optB86b-vdW on r2SCAN geometries predicts that Ta at the Sc position ($\mathrm{Ta_{Sc}}$) in AlSc (Pm$\bar{3}$m) (remark: not checked against measurements) has a Ta impurity formation energy, referenced to bulk Ta and bulk Sc of 1.44 eV. RPBE on r2SCAN geometries predicts that Fe on N's site in TiTaN2 (I41/amd) (an ordered alloy) (remark: not checked against measurements) has a heat of solution of iron (references: bulk Fe, N$_{2}$) of 4.63 eV.